Ba<sub>3</sub>SiI<sub>2</sub> (space group Fddd, No. 70) / r2SCAN+rVV10+SOC (remark: doubtful: it includes the strain energy of another functional's geometry) / E<sub>form</sub> -1.47 eV per atom
LaRhNiSnAs (space group P4/nmm), (100) surface, 4.3 Å film / DFT-LDA / work function Φ 4.17 eV
Ga<sub>2</sub>Os (space group Fddd, No. 70) / HISS / calculated band-gap energy 1.49 eV
rhombohedral antimony (space group R-3m, No. 166), Fe<sub>Sb</sub> defect, on 1 of 32 sublattice sites / r2SCAN meta-GGA / density of states within about 0.4 eV of the Fermi energy 0.288 states/eV per atom
PtAu3 (space group Pmmm), (110) surface, 9.3 Å film / DFT (PBEsol) / density of states within about 0.2 eV of the Fermi energy 0.443 states/eV per atom
InZn<sub>2</sub>AsN<sub>4</sub> (space group Pmn2<sub>1</sub>, No. 31) / DFT (PBEsol) / effective mass of electrons 0.13 m_0
CaPt4Al6 (space group P-6m2), neutral Al-on-Pt antisite (10-fold site), 66-atom cell, from the pure elements / HSE06 hybrid DFT (remark: doubtful: it includes the strain energy of another functional's geometry) / E<sub>f</sub> 1.93 eV
YHBrI (space group P-3m1, No. 164), two-dimensional (2D) nanosheet, 3-layer-thick film / rVV10 / cleaving energy 0.31 J m-2
Ga<sub>6</sub>RhSr<sub>2</sub> (space group P-3m1, No. 164) / DFT (PBEsol) / E<sub>form</sub> -0.49 eV per atom
stannite-type SnHgCu<sub>2</sub>Te<sub>4</sub>, Pd<sub>Cu</sub> defect, on 1 of 8 sublattice sites / OFR2 (remark: doubtful: it includes the strain energy of another functional's geometry) / substitution energy 0.12 eV
FeAs<sub>4</sub> (space group C2/m, No. 12), S<sub>As</sub> defect (next to 3 As and 1 Fe), on 1 of 24 sublattice sites / r2SCAN meta-GGA (remark: doubtful: the reference from which the result counts may be unsound) / substitution energy 0.70 eV
Sn<sub>6</sub>Mg<sub>5</sub>Ca, thin (010)-oriented layer, ~14 Å slab cut parallel to {110} of the tetragonal parent structure, with Ag occupying the outermost Mg sites / HSE06 hybrid DFT (remark: doubtful) / work function Φ 4.27 eV
NbHfCN (space group P3m1, No. 156), Mo<sub>Hf</sub> defect (next to 6 N), doped with 25% molybdenum / DFT-LDA / density of states within about 0.4 eV of the Fermi energy 0.404 states/eV per atom
tetragonal BaSrFe4Se8 (space group P4/m, #83) / r2SCAN meta-GGA (remark: not the ground state) / density of states within about 0.4 eV of the Fermi energy 0.485 states/eV per atom / DOS spin polarization near E<sub>F</sub> 58.05 % / largest on-site spin moment 2.824 μB
V<sub>5</sub>Ba<sub>2</sub>O<sub>9</sub> (space group P4/mmm, No. 123) / vdW-DF2 / density of states within about 0.4 eV of the Fermi energy 0.402 states/eV per atom
GaHf<sub>4</sub>N<sub>2</sub> (space group P2<sub>1</sub>/m, No. 11), neutral Va<sub>Ga</sub> defect, 28 atoms per supercell / r2SCAN+D3(BJ) / density of states within about 0.4 eV of the Fermi energy 0.324 states/eV per atom